Within WC, Sr$_2$MgV$_2$O$_8$ (R$\bar{3}$m) (remark: doubtful: it includes the strain energy of another functional's geometry) is found to have an alloy formation enthalpy from the R$\bar{3}$m parent compounds Sr$_3$V$_2$O$_8$ and Mg$_3$V$_2$O$_8$ of 91.25 meV atom⁻¹.